Task: estimate the r2SCAN result for fcc Cu Σ3(112)[1-10] symmetrical tilt grain boundary with Ta solute (substitutional at the most compressed Cu site, one solute per 0.63 nm²) (remark: this method missed its lab check).
Answer: E_seg vs. substitutional solute in bulk Cu (E_seg < 0: segregation favored) 0.38 eV